* Ti6PtZn [Pm-3]: r2SCAN meta-GGA formation energy -0.40 eV per atom